Compound & Space group & Method & Result \\
\hline
Remeika phase Co4Sm3Sn13 & - & DFT-r2SCAN & average volume per atom 21.7 A^3/atom \\
manganese ruthenium zinc phosphide Mn3Ru3ZnP4 & P-6m2 & DFT-r2SCAN & shortest Ru–P distance 2.32 Å; shortest Mn–P distance 2.43 Å; shortest Zn–P distance 2.73 Å \\
intermetallic Zr6Co2Rh & Immm & DFT-r2SCAN & maximum ρλ over the transport axes 34.1 ×10⁻¹⁶ Ω m² \\
ordered Rb0.75Na0.25Br & Cmmm & r²SCAN+rVV10 & E_above_hull 37 meV atom⁻¹; atomisation energy per atom 3.10 eV/atom; density 3.40 g/cm3 \\
LaNaO7P2 & Pnma & DFT-r2SCAN & number of electrons in occupied 5d states per La atom 1.0; DOS-weighted average of E − E_VBM over occupied La 5d states -3.35 eV; number of electrons in occupied 4f states per La atom 0.2; DOS-weighted average of E − E_VBM over occupied La 4f states -2.14 eV; number of electrons in occupied 3p states per P atom 1.1; DOS-weighted average of E − E_VBM over occupied P 3p states -5.03 eV \\
strontium niobium oxide SrNb2O4 & Pbcm & DFT-HSE06 & computed electronic band gap 1.89 eV \\
defect chalcopyrite CdGa2Te4 & I-4 & r²SCAN+rVV10 & average atomic basin volume of cadmium from Bader analysis 24.1 Å3; average atomic basin volume of gallium from Bader analysis 18.2 Å3; average atomic basin volume of tellurium from Bader analysis 40.8 Å3 \\
Ta3Nb4Mo2 & C2/m & DFT-r2SCAN & ħω_p 6.71 eV; root-mean-square Fermi velocity 5.31 ×10⁵ m/s; ρλ 6.25 ×10⁻¹⁶ Ω m²; lowest plasma frequency ω_p 5.88 eV; maximum plasma frequency 7.83 eV; ρ_0λ along the best axis 4.50 ×10⁻¹⁶ Ω m² \\
Pd7ZnBi2As2 & C2/m & DFT-r2SCAN & R at λ = 450 nm 62 %; R at λ = 550 nm 65 %; R at λ = 633 nm 70 %; R at λ = 650 nm 70 % \\
C14H32N6 & P-1 & r²SCAN+rVV10 shifted to the HSE06 gap & RI (long-wavelength limit) 1.64; optical dielectric constant 2.70; real refractive index (589 nm) 1.66; long-wavelength birefringence 0.027; double refraction for 589 nm light 0.032; Abbe no. 52 \\
calcium magnesium tungsten oxide Ca2MgWO6 & C2/m & DFT-r2SCAN & number of electrons in occupied 5d states per W atom 3.1; DOS-weighted average of E − E_VBM over occupied W 5d states -4.16 eV; number of electrons in occupied 2p states per O atom 5.1; DOS-weighted average of E − E_VBM over occupied O 2p states -2.02 eV \\
Rb3TlPu2Se6 & C2/m & r²SCAN+rVV10 & average volume per atom 32.1 A^3/atom \\
intermetallic Co8Al & I4/mmm & DFT-r2SCAN & number of electrons in occupied 3d states per Co atom 7.8; DOS-weighted average of E − E_F over occupied Co 3d states -2.84 eV; number of electrons in occupied 3p states per Al atom 2.7; DOS-weighted average of E − E_F over occupied Al 3p states -4.34 eV \\
Ba2Gd2O13Si4 & C2/c & DFT-r2SCAN & magnetic moment 0.00 μB/atom \\
intermetallic Pd6AgZn5 & Immm & DFT-r2SCAN & average atomic basin volume of palladium from Bader analysis 16.6 Å3; average atomic basin volume of silver from Bader analysis 15.4 Å3; average atomic basin volume of zinc from Bader analysis 11.3 Å3 \\
Sc3VC3 & Cmcm & DFT-r2SCAN & shortest V–C distance 1.87 Å; shortest Sc–C distance 2.29 Å \\
indium telluride InTe & R3m & r²SCAN+rVV10 & closest In–In contact distance 2.78 Å; shortest In–Te distance 2.85 Å \\
praseodymium zinc manganese oxide Pr2ZnMnO6 & C2/m & r²SCAN+U shifted to the HSE06 gap & n (λ = 589 nm, E at 38° to a) 2.36; index of refraction at 589 nm along a principal axis tilted 12° from b 2.37; refractive index for 589 nm light polarised parallel to the c-axis 2.42 \\
intermetallic LaRuPd2Ga4 & R-3m & DFT-r2SCAN & modulus of the ruthenium nuclear quadrupole coupling e²Qq/h 7.44 MHz; highest pure quadrupole resonance frequency of ruthenium 2.23 MHz; EFG V_zz (Pd) -1.58 ×10²¹ V/m²; Pd quadrupolar asymmetry parameter η_Q 0.00; modulus of the palladium nuclear quadrupole coupling e²Qq/h 25.3 MHz; highest pure quadrupole resonance frequency of palladium 7.59 MHz \\
NaNiP3O9 & R3 & r²SCAN+U & spontaneous magnetization 0.12 T \\
intermetallic ScAg2In & P6_3/mmc & DFT-r2SCAN & number of electrons in occupied 5p states per In atom 2.7; DOS-weighted average of E − E_F over occupied In 5p states -2.65 eV \\
C6H18CoHgN4S5Sb2 & P-1 & r²SCAN+rVV10 & number of electrons in occupied 2p states per C atom 2.9; DOS-weighted average of E − E_VBM over occupied C 2p states -6.33 eV; number of electrons in occupied 3p states per S atom 4.8; DOS-weighted average of E − E_VBM over occupied S 3p states -2.16 eV \\
Hf2Co5AlB2 & P4/mbm & DFT-r2SCAN & number of electrons in occupied 5d states per Hf atom 3.1; DOS-weighted average of E − E_F over occupied Hf 5d states -3.38 eV; number of electrons in occupied 3d states per Co atom 7.9; DOS-weighted average of E − E_F over occupied Co 3d states -2.40 eV; number of electrons in occupied 3p states per Al atom 2.5; DOS-weighted average of E − E_F over occupied Al 3p states -3.72 eV \\
ordered Mg0.5Cd0.5Br2 & R-3m & r²SCAN+rVV10 & EFG V_zz (Mg) 0.23 ×10²¹ V/m²; Mg quadrupolar asymmetry parameter η_Q 0.00; modulus of the magnesium nuclear quadrupole coupling e²Qq/h 1.11 MHz; highest pure quadrupole resonance frequency of magnesium 0.333 MHz; EFG V_zz (Cd) -0.23 ×10²¹ V/m²; Cd quadrupolar asymmetry parameter η_Q 0.00 \\